First-principles data

Crystal; Space group; System; Theory; Isotropic ¹⁴N hyperfine coupling a [MHz]; Axial ¹⁴N hyperfine coupling b (A∥ = a + 2b) [MHz]; Quadrupole coupling eQVzz/h of ¹⁴N [MHz]; Net spin on the atom (in its Voronoi cell) [electrons]
β-Si3N4; P6_3/m; Si interstitial, charge -1, spin 1/2, about Cs symmetry, nucleus: N with 3 Si at 1.70 to 1.83 Å, 2.85 Å from the atom with the most spin, mean of 2 alike; DD-PBE0 on HSE06 geometries; 6.07; 2.24; -2.17; 0.047